First-principles data

Within r2SCAN+rVV10, Ba6CuN2 (No. 12) is found to have an elastic constant C44 of 11.7 GPa, an elastic constant C55 of 8.1 GPa, an elastic constant C66 of 11.9 GPa, an elastic constant C15 of -1.7 GPa, an elastic constant C25 of -3.8 GPa and an elastic constant C35 of -4.2 GPa.